Crystal	Space group	System	Functional	Remark	Result
Ta$_2$NbVC$_3$ (tantalum niobium vanadium carbide)	R3m	-	MACE-MPA-0 (machine-learned potential)	-	elastic constant C11 514.0 GPa; elastic constant C12 194.5 GPa; elastic constant C13 189.7 GPa; elastic constant C33 337.1 GPa; elastic constant C44 -11.68 GPa
In$_2$GaSb$_3$ (indium gallium antimonide)	I$\bar{4}$m2	-	PBE+D3(BJ)	-	calculated band gap 0.00 eV
Al$_5$P$_4$As	I$\bar{4}$	-1.2% uniaxial strain along [001]	PBEsol	-	energy relative to the unstrained cell 0.755 meV/atom; uniaxial stress, positive in tension -0.929 GPa
B3N2P	Imm2	+1.6% uniaxial strain along [100]	PBE	doubtful	hole mass (harmonic mean over directions) 0.323 m_e
Pb$_2$FeTaO$_6$ (lead iron tantalate)	Fm$\bar{3}$m	-	r2SCAN0	-	calculated band gap 4.23 eV
MgZnO2	P3m1	-	rigid-ion Morse (force field)	-	volume 11.8 Å³/atom
VZr$_2$NbSi$_4$ (vanadium zirconium niobium silicide)	Pmm2	-	LAK	-	density of states within about 0.2 eV of the Fermi level 0.531 states/eV per atom
NbRu intermetallic	P$\bar{6}$m2	-	r2SCAN	-	density of states within about 0.2 eV of the Fermi level 1.140 states/eV per atom; mean Fermi velocity 4.207 10⁵ m/s